Relaxed structures from a DFT study of these cases:
- bulk tetragonal (P42/nmc) ZrO2; clamped to the polar phase's lattice in its (100) plane, pseudocubic indices, fourfold axis in the plane along the polar phase's long axis
- bulk fcc Pt; stress-free
- a shorted capacitor of tetragonal (P42/nmc) ZrO2 (100) between Pt(110) electrodes; 8 cation planes thick, clamped to the polar phase's lattice, pseudocubic indices, fourfold axis in the plane along the polar phase's long axis, fcc Pt strained to fit the film, abrupt single-domain model

They can include metastable forms, forms that only their symmetry keeps from distorting, and reference structures, such as a clean host or a free molecule. Many lattices were held, and may come from another functional. Learned potentials proposed many of the starting structures, and made any amorphous part.

A periodic stack of film and electrode (96 O, 56 Pt and 48 Zr atoms), relaxed in r2SCAN+rVV10 with its third lattice vector free:
200
Lattice="5.2694 0 0 0 15.1772 0 2.668 3.7158 32.0817" pbc="T T T"
Zr 2.767 2.576 0.047
Zr 5.253 10.141 0.002
Zr 2.906 12.72 0.054
O 1.316 1.288 0.983
O 4.22 3.777 1.01
O 4.013 8.826 0.992
O 1.246 11.421 1.035
O 3.952 1.22 1.07
O 1.583 3.818 1.132
O 3.583 6.314 1.247
O 0.922 6.368 1.236
O 4.348 13.874 1.329
O 1.353 8.844 1.427
O 1.693 13.921 1.394
O 3.921 11.394 1.482
Zr 5.391 2.523 2.258
Zr 2.616 10.113 2.406
Zr 2.522 5.084 2.502
Zr 5.141 7.654 2.516
Zr 2.844 15.259 2.456
Zr 5.433 12.585 2.566
O 1.681 1.313 3.601
O 4.35 1.312 3.644
O 0.966 3.82 3.652
O 3.614 3.819 3.666
O 1.481 6.348 3.734
O 3.61 8.869 3.661
O 1.682 11.389 3.698
O 4.109 6.357 3.775
O 3.696 14.016 3.84
O 0.94 8.817 3.891
O 1.074 13.858 3.926
O 4.333 11.521 3.968
Zr 2.637 2.556 4.978
Zr 5.207 5.074 4.959
Zr 2.546 7.609 5.019
Zr 5.272 15.196 5.004
Zr 5.269 10.144 5.121
Zr 2.693 12.682 5.066
O 1.069 1.306 6.214
O 3.682 1.264 6.224
O 1.57 3.831 6.203
O 4.198 3.784 6.218
O 0.956 6.352 6.247
O 3.591 6.334 6.281
O 4.162 8.851 6.252
O 1.085 11.411 6.308
O 1.555 8.863 6.361
O 3.705 11.423 6.415
O 1.662 13.895 6.429
O 4.294 13.944 6.351
Zr 5.269 2.546 7.488
Zr 2.581 5.068 7.536
Zr 5.218 7.603 7.557
Zr 2.624 10.137 7.583
Zr 5.324 12.671 7.623
Zr 2.71 15.191 7.586
O 1.615 1.274 8.807
O 4.282 1.266 8.781
O 1.001 3.819 8.752
O 3.64 3.784 8.766
O 1.539 6.34 8.79
O 4.174 6.32 8.795
O 3.64 8.846 8.8
O 0.994 8.853 8.863
O 1.626 11.394 8.865
O 4.256 11.425 8.921
O 3.72 13.948 8.906
O 1.088 13.889 8.966
Zr 2.642 2.537 10.075
Zr 5.233 5.078 10.051
Zr 2.573 7.6 10.083
Zr 5.275 10.131 10.134
Zr 5.304 15.213 10.121
Zr 2.678 12.653 10.155
O 1.566 3.803 11.285
O 4.187 3.803 11.327
O 0.967 6.323 11.329
O 3.596 6.32 11.315
O 4.181 8.853 11.306
O 3.721 16.442 11.302
O 1.529 8.833 11.409
O 1.081 11.38 11.377
O 1.135 16.423 11.405
O 3.743 11.42 11.478
O 1.729 13.854 11.544
O 4.365 13.949 11.47
Zr 5.287 2.562 12.524
Zr 2.583 5.071 12.637
Zr 5.166 7.567 12.639
Zr 2.635 10.098 12.581
Zr 5.388 12.645 12.734
Zr 2.822 15.173 12.712
O 3.492 8.67 13.725
O 4.497 16.295 13.715
O 6.29 3.792 13.801
O 4.182 6.173 13.77
O 1.525 6.334 13.848
O 3.659 3.703 13.921
O 1.674 11.369 13.866
O 6.14 8.829 14.034
O 3.836 13.908 14.034
O 4.266 11.377 14.089
O 1.191 13.809 14.094
O 1.795 16.336 14.119
Zr 5.155 4.981 15.113
Zr 2.411 7.679 15.181
Zr 2.735 12.59 15.199
Zr 5.439 15.235 15.213
Zr 2.656 2.593 15.3
Zr 5.31 10.153 15.346
O 3.942 8.892 16.234
O 3.966 16.462 16.208
O 1.386 3.85 16.271
O 6.16 6.326 16.333
O 3.529 6.378 16.329
O 6.585 11.423 16.312
O 4.043 3.865 16.606
O 1.74 13.851 16.647
O 4.385 14.033 16.647
O 6.619 8.837 16.684
O 3.949 11.479 16.796
O 6.585 16.419 16.76
Zr 5.334 2.616 17.674
Zr 2.283 5.281 17.707
Zr 4.909 7.442 17.664
Zr 2.699 10.101 17.706
Zr 2.974 15.194 17.703
Zr 5.598 12.721 17.773
O 3.806 16.845 18.638
O 3.981 5.905 18.717
O 6.593 6.801 18.725
O 6.445 11.054 18.691
O 6.637 3.764 18.761
O 4.018 8.94 18.758
Pt 3.945 13.858 19.929
Pt 6.579 14.168 19.92
Pt 6.554 2.357 20.314
Pt 3.915 10.316 20.329
Pt 3.917 2.572 20.464
Pt 6.552 10.172 20.511
Pt 3.952 6.273 20.724
Pt 6.585 6.35 20.72
Pt 2.616 12.245 21.635
Pt 5.253 12.231 21.683
Pt 5.247 15.709 21.714
Pt 2.618 15.724 21.754
Pt 2.609 4.278 22.004
Pt 5.263 4.269 21.987
Pt 2.625 8.358 21.953
Pt 5.237 8.364 21.976
Pt 3.937 10.339 23.302
Pt 6.571 10.35 23.31
Pt 6.57 13.948 23.302
Pt 3.929 13.957 23.298
Pt 3.938 6.316 23.383
Pt 6.576 6.299 23.387
Pt 3.936 17.547 23.431
Pt 6.567 17.573 23.432
Pt 2.622 8.237 24.748
Pt 5.263 8.202 24.771
Pt 2.611 4.48 24.91
Pt 5.241 4.461 24.886
Pt 2.621 12.105 24.874
Pt 5.26 12.113 24.874
Pt 2.619 15.75 24.951
Pt 5.248 15.748 24.952
Pt 6.57 10.041 26.291
Pt 3.933 10.055 26.28
Pt 3.912 17.835 26.44
Pt 6.551 17.823 26.417
Pt 3.944 13.873 26.478
Pt 6.58 13.915 26.484
Pt 3.935 5.345 27.138
Pt 6.57 5.317 27.164
Pt 2.615 7.706 27.287
Pt 5.251 7.7 27.323
Pt 2.629 11.924 27.895
Pt 5.266 11.912 27.868
Pt 2.608 15.871 27.919
Pt 5.239 15.88 27.889
Pt 3.96 9.741 28.905
Pt 6.59 9.823 28.967
Pt 3.932 17.906 29.046
Pt 6.56 17.98 29.007
Pt 3.95 13.907 29.272
Pt 6.577 13.872 29.272
Pt 5.224 5.014 29.642
Pt 2.602 5.017 29.735
Pt 3.902 7.276 29.779
Pt 6.556 7.34 29.793
O 3.989 9.983 30.92
O 6.613 10.554 30.909
O 4.091 12.864 31.043
O 3.969 17.177 31.022
O 6.584 17.763 31.03
O 6.463 14.861 31.076
Zr 7.667 9.113 31.871
Zr 2.936 18.606 32.012
Zr 5.015 11.265 32.069

A periodic stack of film and electrode (96 O, 56 Pt and 48 Zr atoms), relaxed in r2SCAN+rVV10 with its third lattice vector free:
200
Lattice="5.2694 0 0 0 15.1772 0 0.8573 -2.0898 31.796" pbc="T T T"
Zr 2.487 2.734 0.038
Zr 5.12 15.012 0.04
O 3.349 0.944 0.604
O 0.715 1.624 0.602
O 3.372 6 0.613
O 0.745 6.683 0.607
O 3.381 11.061 0.604
O 0.738 11.745 0.619
O 4.041 8.651 1.209
O 1.406 9.095 1.21
O 4.039 3.629 1.277
O 1.395 4.038 1.273
O 4.028 13.706 1.274
O 1.403 14.118 1.28
Zr 2.821 -0.047 2.527
Zr 0.186 2.615 2.525
Zr 2.829 5.016 2.538
Zr 0.185 7.677 2.502
Zr 2.821 10.069 2.502
Zr 0.195 12.73 2.541
O 4.613 0.893 3.164
O 1.978 1.674 3.163
O 4.61 5.972 3.177
O 1.972 6.735 3.157
O 4.606 11.012 3.16
O 1.975 11.773 3.179
O 3.898 3.608 3.78
O 1.261 4.02 3.779
O 3.887 8.67 3.751
O 1.252 9.076 3.751
O 3.896 13.724 3.782
O 1.264 14.136 3.783
Zr 5.126 -0.08 5.072
Zr 2.492 2.646 5.07
Zr 5.129 4.986 5.07
Zr 2.49 7.706 5.055
Zr 5.125 10.038 5.056
Zr 2.494 12.759 5.073
O 3.333 0.901 5.694
O 0.699 1.664 5.693
O 3.329 5.962 5.684
O 0.703 6.726 5.694
O 3.339 11.019 5.697
O 0.696 11.781 5.69
O 4.049 3.607 6.313
O 1.415 4.02 6.317
O 4.05 8.661 6.306
O 1.415 9.083 6.307
O 4.049 13.722 6.321
O 1.414 14.135 6.318
Zr 2.82 -0.075 7.601
Zr 5.454 2.637 7.598
Zr 2.821 4.998 7.598
Zr 5.461 7.7 7.6
Zr 2.826 10.044 7.601
Zr 5.456 12.745 7.602
O 4.614 0.896 8.226
O 1.98 1.667 8.223
O 4.623 5.954 8.208
O 1.984 6.737 8.22
O 4.618 11.008 8.226
O 1.986 11.787 8.218
O 3.899 3.607 8.84
O 1.263 4.021 8.847
O 1.265 14.134 8.849
O 3.904 8.658 8.856
O 1.269 9.087 8.855
O 3.898 13.719 8.855
Zr 5.126 -0.084 10.125
Zr 2.495 2.643 10.118
Zr 5.126 5.002 10.126
Zr 2.481 7.706 10.144
Zr 5.117 10.038 10.146
Zr 2.489 12.74 10.137
O 0.694 1.671 10.735
O 3.309 5.936 10.71
O 0.676 6.758 10.719
O 3.313 10.987 10.732
O 0.674 11.805 10.723
O 3.332 0.892 10.75
O 4.046 3.597 11.368
O 1.418 4.025 11.38
O 4.033 8.648 11.408
O 1.397 9.094 11.408
O 4.049 13.714 11.393
O 1.41 14.145 11.385
Zr 2.837 -0.075 12.643
Zr 5.466 2.631 12.619
Zr 2.842 5.011 12.642
Zr 5.472 7.697 12.683
Zr 2.839 10.034 12.686
Zr 5.472 12.734 12.657
O 4.695 5.866 13.133
O 4.654 0.867 13.248
O 2.013 1.697 13.227
O 2.043 6.794 13.169
O 4.671 10.952 13.194
O 2.053 11.863 13.154
O 3.938 3.56 13.904
O 1.292 4.023 13.917
O 3.931 13.712 13.934
O 1.298 14.173 13.931
O 3.931 8.625 13.957
O 1.298 9.104 13.96
Zr 2.475 2.647 15.124
Zr 5.112 4.971 15.117
Zr 2.484 12.736 15.12
Zr 5.119 -0.068 15.161
Zr 2.452 7.682 15.197
Zr 5.088 10.033 15.206
O 3.219 5.778 15.426
O 0.542 6.83 15.477
O 3.183 10.888 15.509
O 0.604 11.915 15.48
O 3.241 0.821 15.634
O 0.651 1.726 15.692
O 1.319 -1.01 16.507
O 3.965 3.515 16.498
O 1.335 4.019 16.5
O 3.985 8.558 16.497
O 1.349 9.157 16.501
O 3.97 13.674 16.515
Zr 2.802 -0.02 17.538
Zr 2.825 5.118 17.456
O 2.143 6.967 17.504
O 4.774 10.738 17.546
Zr 5.459 12.58 17.497
Zr 5.517 7.642 17.598
Zr 2.878 10.067 17.614
Zr 5.479 2.627 17.673
O 4.765 5.755 17.818
O 4.686 0.79 17.856
O 2.125 11.945 17.885
O 2.035 1.79 18.126
Pt 4.694 4.53 19.592
Pt 2.177 13.136 19.679
Pt 4.654 0.43 19.905
Pt 1.934 8.841 19.884
Pt 4.562 8.78 19.883
Pt 2.033 4.712 19.951
Pt 1.996 0.762 20.053
Pt 4.771 12.801 20.069
Pt 0.657 6.74 21.064
Pt 3.299 6.761 21.122
Pt 3.275 10.826 21.148
Pt 0.67 2.812 21.26
Pt 3.338 2.821 21.265
Pt 0.657 10.728 21.279
Pt 3.298 -0.814 21.833
Pt 0.7 -0.805 21.859
Pt 4.648 4.868 22.635
Pt 2.009 4.912 22.739
Pt 2.009 8.748 22.707
Pt 4.643 8.651 22.702
Pt 1.998 1.24 23.102
Pt 4.633 1.225 23.088
Pt 2.003 12.36 23.098
Pt 4.63 12.364 23.079
Pt 0.685 6.783 24.197
Pt 3.327 6.798 24.183
Pt 0.686 3.193 24.425
Pt 3.328 3.186 24.425
Pt 0.679 10.399 24.423
Pt 3.315 10.404 24.424
Pt 0.694 -0.805 24.612
Pt 3.328 -0.793 24.612
Pt 4.65 5.032 25.892
Pt 2.017 5.054 25.868
Pt 1.985 8.54 25.889
Pt 4.62 8.528 25.874
Pt 2.004 1.329 26.012
Pt 4.637 1.305 26.009
Pt 4.633 12.239 26.014
Pt 1.999 12.275 26.013
Pt 5.961 -0.798 27.346
Pt 3.325 -0.81 27.366
Pt 3.315 6.777 27.46
Pt 5.953 6.795 27.468
Pt 3.321 3.328 27.59
Pt 5.95 3.314 27.6
Pt 5.956 10.25 27.601
Pt 3.318 10.257 27.596
Pt 2.016 1.198 28.673
Pt 4.651 1.163 28.656
Pt 2.021 12.4 28.661
Pt 4.657 12.387 28.684
Pt 2.007 5.077 29.163
Pt 4.66 5.073 29.19
Pt 1.999 8.503 29.185
Pt 4.616 8.492 29.168
O 1.968 6.763 30.437
O 4.602 6.804 30.436
O 4.686 1.58 30.607
O 2.038 1.781 30.59
O 4.669 11.784 30.591
O 2.046 11.979 30.611
Zr 5.985 2.812 31.77
Zr 3.343 5.638 31.788
Zr 5.982 7.928 31.787
Zr 3.348 10.753 31.774
